Calculated properties

gas-phase reaction SnClI3 + HI → SnI4 + HCl; transition-state theory with Eckart tunneling on CCSD(T)//ωB97X-D3(BJ) (remark: the same calculation in ωB97M-V missed its lab check on rates; its basis overbinds saddles with such heavy atoms, so the barrier is probably too low); decadic logarithm of the reaction rate constant in cm³ per molecule per second at 100 °C in the high-pressure limit: -25.3; decadic logarithm of the reaction rate constant in cm³ per molecule per second at 200 °C in the high-pressure limit: -22.8; decadic logarithm of the reaction rate constant in cm³ per molecule per second at 300 °C in the high-pressure limit: -21.2; decadic logarithm of the reaction rate constant in cm³ per molecule per second at 400 °C in the high-pressure limit: -20.0
gas-phase reaction W(CH3)6 + HCl → W(CH3)5Cl + CH4; transition-state theory with Eckart tunneling on PW6B95-D3(BJ)//ωB97X-D3(BJ) (remark: the same calculation in ωB97M-V missed its lab check on rates); decadic logarithm of the reaction rate constant in cm³ per molecule per second at 100 °C in the high-pressure limit: -18.5; decadic logarithm of the reaction rate constant in cm³ per molecule per second at 200 °C in the high-pressure limit: -17.6; decadic logarithm of the reaction rate constant in cm³ per molecule per second at 300 °C in the high-pressure limit: -16.9; decadic logarithm of the reaction rate constant in cm³ per molecule per second at 400 °C in the high-pressure limit: -16.4